Calculated properties

β-Si3N4(0001) with 6.0 OH and 6.0 NH per nm², reaction O-[C4H12NSi]* + HfCl4 → O-HfCl3* + [C4H12NSi]Cl at a full inhibitor layer of bis(dimethylamino)dimethylsilane (bound by SiMe2(NMe2)2 + H* → SiC4H12N* + C2H7N; 2.0 per nm²), 1.50 nm² cell, gas at 10 Pa | transition-state theory on ωB97M-V//r2SCAN+rVV10 (remark: not checked against measurements; the slab has a lower form; with estimated vibrations) | log10 of the net turnover frequency in s⁻¹ at 150 °C, neglecting competing reactions: -17.1 | log10 of the net turnover frequency in s⁻¹ at 250 °C, neglecting competing reactions: -14.0 | log10 of the net turnover frequency in s⁻¹ at 350 °C, neglecting competing reactions: -11.9
amorphous SiO2 film surface with an areal OH density of 4.1/nm², reaction O-H* + SiH2(NEt2)2 → O-SiH(NEt2)2* + H2 (SiH2(NEt2)2 = bis(diethylamino)silane), 1.45 nm² surface unit cell, gas-phase pressure of 10 Pa | transition-state theory on optB88-vdW//r2SCAN+rVV10 (remark: r2SCAN+rVV10 missed its lab check on sticking probabilities; one patch of a glass that a learned potential made; the adsorbed and transition states count from slightly different forms of the surface; the slab has a lower form; with estimated vibrations) | log10 of the net turnover frequency in s⁻¹ at 150 °C, neglecting competing reactions: -5.7 | log10 of the net turnover frequency in s⁻¹ at 250 °C, neglecting competing reactions: -4.5 | log10 of the net turnover frequency in s⁻¹ at 350 °C, neglecting competing reactions: -4.4 | log10 of the net turnover frequency in s⁻¹ at 450 °C, neglecting competing reactions: -4.4